TiVMoSi6 [P2] / PET-MAD-S 1.6 (machine-learned potential) / Voigt–Reuss–Hill shear modulus: 148.8 GPa / VRH Young's modulus: 345.5 GPa / ν_VRH: 0.161 / isotropic aggregate V_P: 8.483 km s⁻¹ / transverse wave speed c_T in a polycrystalline solid: 5.392 km s⁻¹ / Debye temperature from elastic constants: 748.8 K
Nb3VWC5 [R3m] / PET-OMat-S (machine-learned potential) / Voigt–Reuss–Hill shear modulus: 163.2 GPa / VRH Young's modulus: 413.4 GPa / C11: 500.6 GPa / C12: 178.5 GPa / C13: 207.2 GPa / C33: 473.8 GPa
BaCaTi2O6 [I4mm] / rigid-ion Morse (force field) (remark: doubtful: it relaxed to a cell whose proportions differ from the given one's by over 8%) / Voigt–Reuss–Hill shear modulus: 95.35 GPa / VRH Young's modulus: 240.6 GPa / ν_VRH: 0.262 / isotropic aggregate V_P: 7.656 km s⁻¹ / transverse wave speed c_T in a polycrystalline solid: 4.349 km s⁻¹ / Debye temperature from elastic constants: 626.0 K
Al2 Ga3 In1 N6 [P3m1] / PET-MAD-S 1.6 (machine-learned potential) / Voigt–Reuss–Hill shear modulus: 98.91 GPa / VRH Young's modulus: 251.3 GPa / C11: 325.5 GPa / C12: 120.2 GPa / C13: 96.09 GPa / C33: 364.5 GPa
Ge1 In4 N6 Zn1 [Cm] / SevenNet-0 (machine-learned potential) / Voigt–Reuss–Hill shear modulus: 53.68 GPa / VRH Young's modulus: 141.0 GPa
As1 Ga2 In2 Sb3 [Pm] / MACE-MPA-0 (machine-learned potential) / Voigt–Reuss–Hill shear modulus: 21.44 GPa / VRH Young's modulus: 55.52 GPa / ν_VRH: 0.295 / calculated Vickers hardness (empirical relation): 3.237 GPa / isotropic aggregate V_P: 3.711 km s⁻¹ / transverse wave speed c_T in a polycrystalline solid: 2.001 km s⁻¹
ε-InSe [P-6m2] / optB88-vdW / Voigt–Reuss–Hill shear modulus: 13.18 GPa / VRH Young's modulus: 33.76 GPa / C11: 59.78 GPa / C12: 20.67 GPa / C13: 13.17 GPa / C33: 31.34 GPa
ZnTe [F-43m] / rev-vdW-DF2 / Voigt–Reuss–Hill shear modulus: 22.12 GPa / VRH Young's modulus: 57.26 GPa / C11: 65.31 GPa / C12: 36.91 GPa / C44: 29.78 GPa [experiment: shear modulus 23 GPa (polycrystal, 298 K), Young's modulus 61.1 GPa, C11 71.3 GPa (300 K), C12 40.7 GPa (300 K), C44 31.2 GPa (cubic)]
Ge1 Si1 [P3m1] / LDA / Voigt–Reuss–Hill shear modulus: 60.28 GPa / VRH Young's modulus: 146.5 GPa / C11: 176.3 GPa / C12: 48.93 GPa / C13: 29.41 GPa
In1 N2 Sc1 [P4/mmm] / PW91 / Voigt–Reuss–Hill shear modulus: 112.2 GPa / VRH Young's modulus: 278.4 GPa / C11: 357.9 GPa / C12: 68.04 GPa / C13: 121.5 GPa
Co2PtNi9 [P4/mmm] / EAM (force field) / Voigt–Reuss–Hill shear modulus: 76.33 GPa / VRH Young's modulus: 201.9 GPa / C11: 248.0 GPa / C12: 162.0 GPa / C13: 161.5 GPa / C33: 240.6 GPa
Cd1 Se3 Zn2 [P63mc] / PET-OMat-S (machine-learned potential) / Voigt–Reuss–Hill shear modulus: 21.61 GPa / VRH Young's modulus: 56.69 GPa / C11: 77.42 GPa / C12: 37.13 GPa / C13: 31.20 GPa / C33: 98.73 GPa
Co1 Mo3 [Cmmm] / EAM (force field) (remark: doubtful: it relaxed to a cell whose proportions differ from the given one's by over 8%) / Voigt–Reuss–Hill shear modulus: 84.08 GPa / VRH Young's modulus: 221.6 GPa / ν_VRH: 0.318 / isotropic aggregate V_P: 5.695 km s⁻¹ / transverse wave speed c_T in a polycrystalline solid: 2.944 km s⁻¹ / Debye temperature from elastic constants: 399.3 K
La1 O4 Ta1 [C2/c], fixed YTaO4 cell / PET-OMAD-S (machine-learned potential) / Voigt–Reuss–Hill shear modulus: 50.37 GPa / VRH Young's modulus: 137.9 GPa / ν_VRH: 0.369 / isotropic aggregate V_P: 5.246 km s⁻¹ / transverse wave speed c_T in a polycrystalline solid: 2.393 km s⁻¹ / Debye temperature from elastic constants: 350.0 K
Ba2LaVO6 [I4/m] / PET-OMat-S (machine-learned potential) / Voigt–Reuss–Hill shear modulus: 36.51 GPa / VRH Young's modulus: 99.63 GPa / C11: 180.0 GPa / C12: 94.17 GPa / C13: 81.57 GPa / C33: 233.1 GPa
Fe4 Mn1 V1 [P63mc] / SevenNet-0 (machine-learned potential) / Voigt–Reuss–Hill shear modulus: 61.31 GPa / VRH Young's modulus: 162.6 GPa / C11: 263.3 GPa / C12: 109.2 GPa / C13: 98.60 GPa / C33: 263.7 GPa
Al1 As1 Ga1 Sb1 [Pmm2] / GGA-PBEsol / Voigt–Reuss–Hill shear modulus: 34.40 GPa / VRH Young's modulus: 86.70 GPa / ν_VRH: 0.260 / calculated Vickers hardness (empirical relation): 5.194 GPa / isotropic aggregate V_P: 4.734 km s⁻¹ / transverse wave speed c_T in a polycrystalline solid: 2.695 km s⁻¹
Cd2 Se1 Te1 [P3m1] / GGA-PBEsol / Voigt–Reuss–Hill shear modulus: 14.07 GPa / VRH Young's modulus: 38.30 GPa / energy relative to the R3m phase: 2.27 meV per atom
HfNbC2 [P-6m2] / MACE-MPA-0 (machine-learned potential) / Voigt–Reuss–Hill shear modulus: 41.49 GPa / VRH Young's modulus: 117.4 GPa / C11: 335.7 GPa / C12: 195.4 GPa / C13: 140.1 GPa / C33: 447.1 GPa
CoNiCu2 [Cmmm] / MACE-MPA-0 (machine-learned potential) / Voigt–Reuss–Hill shear modulus: 67.80 GPa / VRH Young's modulus: 178.0 GPa / ν_VRH: 0.312 / isotropic aggregate V_P: 5.301 km s⁻¹ / transverse wave speed c_T in a polycrystalline solid: 2.768 km s⁻¹ / Debye temperature from elastic constants: 408.7 K
Al1 C3 Ta1 Zr1 [C2/c] / SevenNet-0 (machine-learned potential) / Voigt–Reuss–Hill shear modulus: 137.3 GPa / VRH Young's modulus: 343.4 GPa / maximum phonon frequency at Γ (simulation cell): 748.0 cm-1 / relative energy vs. Imm2 ordering: -7.580 meV per atom
Ni1 Pd1 Si2 [P21/m] / MACE-MPA-0 (machine-learned potential) / Voigt–Reuss–Hill shear modulus: 66.45 GPa / VRH Young's modulus: 174.9 GPa
Gd1 O2 S1 Ti1 [P4/mmm] / MACE-MPA-0 (machine-learned potential) / Voigt–Reuss–Hill shear modulus: 41.24 GPa / VRH Young's modulus: 112.1 GPa / C11: 273.7 GPa / C12: 132.2 GPa / C13: 63.96 GPa / C33: 176.3 GPa
Si5 W3 Zr1 [Cm] / SevenNet-l3i5 (machine-learned potential) / Voigt–Reuss–Hill shear modulus: 57.98 GPa / VRH Young's modulus: 157.3 GPa / ν_VRH: 0.357 / isotropic aggregate V_P: 5.216 km s⁻¹ / transverse wave speed c_T in a polycrystalline solid: 2.460 km s⁻¹ / Debye temperature from elastic constants: 333.6 K
In4 Pt1 [Im-3m] / LDA / Voigt–Reuss–Hill shear modulus: 29.77 GPa / VRH Young's modulus: 79.22 GPa / C11: 110.2 GPa / C12: 61.80 GPa / C44: 34.19 GPa / ν_VRH: 0.331
La1 O7 Si2 Y1 [C2] / MACE-MPA-0 (machine-learned potential) / Voigt–Reuss–Hill shear modulus: 46.72 GPa / VRH Young's modulus: 124.1 GPa / ν_VRH: 0.329 / isotropic aggregate V_P: 6.567 km s⁻¹ / transverse wave speed c_T in a polycrystalline solid: 3.319 km s⁻¹ / Debye temperature from elastic constants: 458.6 K
Hf1 S1 Se1 [P2/m] / PET-MAD-S 1.6+D3(BJ) (machine-learned potential) / Voigt–Reuss–Hill shear modulus: 22.66 GPa / VRH Young's modulus: 55.43 GPa
Li3 Se2 Ta1 Te2 [Cmm2] / PET-OMat-S (machine-learned potential) / Voigt–Reuss–Hill shear modulus: 4.50 GPa / VRH Young's modulus: 11.47 GPa / ν_VRH: 0.275 / isotropic aggregate V_P: 1.962 km s⁻¹ / transverse wave speed c_T in a polycrystalline solid: 1.092 km s⁻¹ / Debye temperature from elastic constants: 111.9 K
Co2 Ni3 Si10 [R-3m] / PET-OMat-S (machine-learned potential) / Voigt–Reuss–Hill shear modulus: 48.79 GPa / VRH Young's modulus: 132.1 GPa / C11: 222.3 GPa / C12: 118.2 GPa / C13: 110.0 GPa / C33: 229.9 GPa
C1 Ge7 [Pmn21] / PET-OMAD-S (machine-learned potential) / Voigt–Reuss–Hill shear modulus: 43.00 GPa / VRH Young's modulus: 108.9 GPa / ν_VRH: 0.266 / calculated Vickers hardness (empirical relation): 6.492 GPa / isotropic aggregate V_P: 4.964 km s⁻¹ / transverse wave speed c_T in a polycrystalline solid: 2.801 km s⁻¹
Ni2 O1 Se1 [P4/mmm] / CHGNet 0.3.0 (machine-learned potential) / Voigt–Reuss–Hill shear modulus: 45.72 GPa / VRH Young's modulus: 124.4 GPa / C11: 249.3 GPa / C12: 197.4 GPa / C13: 42.15 GPa / C33: 289.3 GPa
Ce1 Ni4 Sn1 [Cmmm] / MACE-MPA-0 (machine-learned potential) / Voigt–Reuss–Hill shear modulus: 51.81 GPa / VRH Young's modulus: 136.9 GPa / ν_VRH: 0.321 / isotropic aggregate V_P: 4.731 km s⁻¹ / transverse wave speed c_T in a polycrystalline solid: 2.429 km s⁻¹ / Debye temperature from elastic constants: 324.4 K